Computed values

We ran PW91+SOC on Mg2Na2CSe [Pmm2] and found that its computed band gap is 0.00 eV.

We ran DFT-LDA on InCaAs [P63/mmc] and found that its cell volume per atom is 23.8 Å³ per atom.